First-principles data

Task: estimate the transition-state theory on r²SCAN+rVV10 result for tricarbonyl(trimethylenemethane)ruthenium adsorbed on a full inhibitor layer of HCOOH (bound by HCOOH + OH* → CHO2* + H2O; 1.4 per nm²) on methylated amorphous SiO2 as a model for SiOCH, with 2.8 Si–CH3 nm⁻² and 1.4 OH nm⁻² (1.45 nm² cell, gas at 10 Pa) (remark: not checked against measurements; one patch of a glass that a learned potential made; the slab may have a lower form; with estimated vibrations).
Answer: log10 θ_eq of the intact molecule at 250 °C, neglecting reactions -9.5

Q: What does transition-state theory on rev-vdW-DF2//r²SCAN+rVV10 give for trimethylaluminium adsorbed on a full inhibitor layer of bis(dimethylamino)dimethylsilane (bound by SiMe2(NMe2)2 → SiC4H12N* + C2H6N*; 1.3 per nm²), less one molecule per cell, on bare W(110) (1.48 nm² cell, gas at 10 Pa) (remark: not checked against measurements; with estimated vibrations)?
A: The log10 θ_eq of the intact molecule at 250 °C, neglecting reactions is 0.0.